DFT results

formula  system  functional  remark  avg. Cu-O bond length, deposit–substrate [Å]
fcc Cu(100) with an ordered adlayer of one O atom per two primitive surface cells  c(2×2) pattern, 13 Å² surface cell  r2SCAN meta-GGA  the layer's order was imposed  1.92